formula	symmetry	functional	result
rhombohedral Pd3AgSn2Sb6	R-3	r²SCAN	density of states within about 0.4 eV of the Fermi energy 0.477 states/eV per atom
tetragonal RuCuAl2	P4/mmm	r²SCAN	lowest zone-center optical phonon frequency (negative if imaginary) 146.2 cm^-1